We ran GFN1-xTB (tight binding) on a neutral Li interstitial defect in rhombohedral Si$_{2}$CGe (space group R3m) (simulation box of 32 atoms) and found that its density of states within about 0.4 eV of the Fermi level is 0.132 states/eV per atom.

When tetragonal HfScN$_{2}$ (space group P4/mmm) is calculated with PBEsol, the density of states within about 0.4 eV of the Fermi level is 0.202 states/eV per atom, the highest zone-centre vibration of the computed cell is 514.7 cm⁻¹ and the energy of mixing from HfN and ScN in the Fm-3m structure is -87.94 meV/atom.

We ran PBEsol on In2Al4N5P (space group P3m1) and found that its density of states within about 0.4 eV of the Fermi level is 0.046 states/eV per atom.

We ran PBEsol on WMoAl10 (space group P312) and found that its density of states within about 0.4 eV of the Fermi level is 0.186 states/eV per atom.

We ran PBEsol on a neutral Ni vacancy defect in tetragonal Al$_{3}$FeCo$_{2}$Ni$_{2}$ (space group I4mm) (simulation box of 32 atoms) and found that its density of states within about 0.4 eV of the Fermi level is 0.615 states/eV per atom, its spin polarisation near the Fermi level is -20.65 %, its net spin moment of the cell is 18.84 μB and its largest spin moment on one atom is 2.741 μB.

When Al replacing Sn (next to 2 Au and 4 Cu) in monoclinic AuCu$_{3}$Sn$_{4}$ (space group P2/m) (substituted fraction x = 1/16) is calculated with vdW-DF, the density of states within about 0.4 eV of the Fermi level is 0.356 states/eV per atom.

We ran optB88-vdW on a neutral La antisite on the Ir site in hexagonal La$_{2}$Ir$_{2}$I (space group P6$_{3}$/mmc) (simulation box of 30 atoms) (remark: doubtful: the average over energy may be far from the value at the Fermi level itself, and can even change the other way) and found that its density of states within about 0.4 eV of the Fermi level is 0.714 states/eV per atom.

When Bi substituting for Pt in TiPtSe2Te2 (space group P-3m1) (1 in 4) is calculated with PBEsol, the density of states within about 0.4 eV of the Fermi level is 0.598 states/eV per atom, the net spin moment of the cell is 0.000 μB and the largest spin moment on one atom is 0.000 μB.

We ran PBEsol on Ta replacing Nb in cubic KSrNbPO$_{6}$ (space group F$\bar{4}$3m) (substituted fraction x = 1/4) and found that its density of states within about 0.4 eV of the Fermi level is 0.370 states/eV per atom.

When trigonal TaNbCN (space group P3m1) is calculated with PBE, the density of states within about 0.4 eV of the Fermi level is 0.508 states/eV per atom.

We ran PBEsol on a neutral Mg antisite on the Mn site (site 2 of 2) in rhombohedral MgMn$_{4}$O$_{8}$ (space group R$\bar{3}$m) (simulation box of 26 atoms) (remark: doubtful) and found that its density of states within about 0.4 eV of the Fermi level is 0.230 states/eV per atom and its spin polarisation near the Fermi level is -96.33 %.

We ran LDA on a neutral Ta vacancy defect in trigonal TiTaAlC (space group P$\bar{3}$m1) (simulation box of 32 atoms) and found that its density of states within about 0.4 eV of the Fermi level is 0.386 states/eV per atom.